{"compound": "CuK2Cl3", "space_group": "Pnma", "method": "r2SCAN+rVV10", "principal component of the electric field gradient at the copper site [×10²¹ V/m²]": 1.59, "quadrupole asymmetry parameter for copper": 0.97, "absolute value of the nuclear quadrupole coupling constant of copper [MHz]": 8.46, "Cu NQR frequency ν_NQR (highest line) [MHz]": 4.85}
{"compound": "K(HF)(H2PO4)", "space_group": "P21/c", "method": "DFT-r2SCAN", "principal component of the electric field gradient at the potassium site [×10²¹ V/m²]": 1.48, "quadrupole asymmetry parameter for potassium": 0.93, "absolute value of the nuclear quadrupole coupling constant of potassium [MHz]": 2.16, "K NQR frequency ν_NQR (highest line) [MHz]": 1.23, "principal component of the electric field gradient at the phosphorus site [×10²¹ V/m²]": -3.00, "quadrupole asymmetry parameter for phosphorus": 0.92}